Simulation summary

According to DFT-PBE, a hexagonal close-packed Al(11-20) slab (8.5 Å slab) has an average distance from each atom to its closest neighbor of 2.759 angstrom, a film thickness measured between the outermost atomic centers of 6.879 angstrom and a shortest interatomic distance of 2.753 angstrom. At the DFT (LDA) level, an Al₂InAsSb₂(100) slab (I-4m2) (8.6 Å slab) shows an average distance from each atom to its closest neighbor of 2.573 angstrom, a film thickness measured between the outermost atomic centers of 7.127 angstrom and a shortest interatomic distance of 2.426 angstrom. According to DFT-PBE, the (110) surface plane of galena (PbS) (Fm-3m) (8.5 Å slab) has a calculated bandgap of 1.39 eV. In the lab, bulk PbS (Fm-3m) shows a band gap of 0.4 eV (298 K). At the MS2 level, a GeSi₄C(11-20) slab (P3m1) (7.2 Å slab) (remark: doubtful: it includes the strain energy of another functional's geometry) shows a surface energy of 1.04 J/m^2. At the DFT-HSE06 level, the (110) surface of Pb2OFCl (Cmme) (10.6 Å film) shows a calculated minimum direct band gap of 3.761 eV. According to PET-MAD-S 1.6 (machine-learned potential), Sn4Te3Se (Pm-3m) has a volume of 31.4 Å^3/atom. According to PBE+D3(BJ), a two-dimensional crystal of 2H-TaS₂ (4 layers thick) has a cleavage energy E_cl of 0.55 J/m^2. At the DFT-r2SCAN level, WHfO₄ (Pmn2₁) shows an electronic density of states near the Fermi level (within about 0.4 eV) of 0.338 states/eV per atom. According to RPBE, a slab model of the (100) surface of ordered NiGe₀.₅Si₀.₅ (approximately 9 Å thick, with Pt on the outermost Ge sites) has an electronic density of states near the Fermi level (within about 0.2 eV) of 0.496 states/eV per atom. According to SevenNet-0 (machine-learned potential), HfTi4N5 (Immm) (remark: without LO-TO splitting) has a top zone-centre optical mode of 563 cm^-1. At the DFT-PBEsol level, the (110) surface of HgMgS2 (P4/mmm) (8.0 Å film) shows an average distance from each atom to its closest neighbor of 2.620 angstrom, a film thickness measured between the outermost atomic centers of 5.618 angstrom and a shortest interatomic distance of 2.494 angstrom. According to DFT-PBEsol, the (111) surface of K2S (Fm-3m) (8.5 Å film) has a surface energy of 0.19 J/m^2. According to DFT-PBE, Ga₂Te₃ (Cc) has a volume of 33.2 Å^3/atom. At the DFT (LDA) level, a hexagonal close-packed Ag(0001) slab (7.0 Å slab) (remark: doubtful) shows an electronic density of states near the Fermi level (within about 0.2 eV) of 0.305 states/eV per atom. According to DFT (LDA), Te at the Br position in TiOBr (Pmmn) (12.5% Te doping) has an electronic density of states near the Fermi level (within about 0.4 eV) of 0.583 states/eV per atom. At the DFT (LDA) level, a two-dimensional crystal of BiSb₃S₃Te₃ (Cm) (layer number N = 1) (remark: doubtful) shows an electron affinity χ of 4.35 eV.